First-principles data

We ran DFT (r2SCAN) on Ti3Ga4 [#139] and found that its energy of formation is -0.46 eV/atom.

When KCrBr3 [#62] is calculated with r2SCAN+rVV10, the energy of formation is -1.39 eV/atom.

When Ti2N2ICl [#59] is calculated with DFT (r2SCAN), the energy of formation is -1.57 eV/atom.

We ran DFT (r2SCAN) on KCoFeS2 [#119] and found that its energy of formation is -0.78 eV/atom.

We ran DFT (r2SCAN) on MnNi3H [#221] and found that its energy of formation is -0.16 eV/atom.

We ran DFT (r2SCAN) on BaAc2Th2O8 [#166] and found that its energy of formation is -3.73 eV/atom.

We ran DFT (r2SCAN) on Gd2RhAs2 [#194] and found that its energy of formation is -1.36 eV/atom.

We ran DFT (r2SCAN) on HoTiSi [#129] (NSP calculation) and found that its energy of formation is -0.72 eV/atom.

We ran DFT (PBE) on Sc2Pt [#62] and found that its energy of formation is -0.97 eV/atom.

We ran DFT (r2SCAN) on Ni7Rh4H4 [C2/m] and found that its energy of formation is 0.04 eV/atom.

We ran DFT (r2SCAN) on Mn4Al [#92] and found that its energy of formation is -0.15 eV/atom.

We ran DFT (r2SCAN) on ThPb [#194] and found that its energy of formation is -0.29 eV/atom.

We ran DFT (PBE) on Sm2RhAu [#225] and found that its energy of formation is -0.74 eV/atom.

When double perovskite Sr2CaReO6 is calculated with DFT (r2SCAN), the energy of formation is -2.76 eV/atom.

When KAlTe2 [#15] is calculated with HSEsol, the energy of formation is -0.92 eV/atom.

We ran DFT (r2SCAN) on double perovskite LiLa2RuO6 and found that its energy of formation is -2.73 eV/atom.